First-principles data

zinc blende GaN with Zn on 8.33% of the cation sites and Si on 8.33% of the cation sites, stress-free, one quasi-random Ga40Zn4Si4N48 cell
functional: r2SCAN+rVV10
cell volume normalised by the number of cation sites: 22.29 Å^3

cubic diamond (carbon), $\mathrm{In_{C}}$ defect, charge -1, no free-carrier scattering, 1e20 defects/cm³
functional: HSE06 (partly with r2SCAN force constants) + T-matrix and Boltzmann transport
remark: the same calculation in r2SCAN missed its lab check on dopants that give free carriers; from a small supercell, whose images affect the defect strongly
average defect scattering rate of 4 THz phonons from mass contrast alone: 5.2 ns⁻¹
average defect scattering rate of 6 THz phonons from mass contrast alone: 81 ns⁻¹
average defect scattering rate of 8 THz phonons from mass contrast alone: 940 ns⁻¹
average defect scattering rate of 12 THz phonons from mass contrast alone: 120 ns⁻¹
average defect scattering rate of 16 THz phonons from mass contrast alone: 62 ns⁻¹
average defect scattering rate of 24 THz phonons from mass contrast alone: 75 ns⁻¹

amorphous oxide of In and Zn in the atomic ratio 1:3, O atom (neighbours Zn at 1.97 Å (which has 5 O), In at 2.06 Å (3 O), In at 2.28 Å (6 O); 3.36 Å from the defect) at an O vacancy (charge +1; the missing O was bonded to 2 In and 2 Zn; nearest metals In at 1.8 Å, In at 2.3 Å, Zn at 2.5 Å, Zn at 2.9 Å and Zn at 2.9 Å)
functional: HSE06 on r2SCAN geometries
remark: a learned potential made the glass; it may ionize in a larger cell; this form is never the stable one in HSE06
s-projected atomic spin population (PAW sphere): 0.006 electrons
n$_{p}$↑ − n$_{p}$↓ within the atomic PAW sphere: 0.075 electrons

bare (10$\bar{1}$0) surface of wurtzite ZnO, reaction HfCl4 → HfCl3* + Cl* (dissociative adsorption), 1.34 nm² cell
functional: r2SCAN+rVV10
Bader charge of reacting Zn (TS): 1.26 e
Bader charge of reacting O (TS): -1.28 e
Bader charge of reacting Hf (TS): 2.53 e
Bader charge of reacting Cl (TS): -0.65 e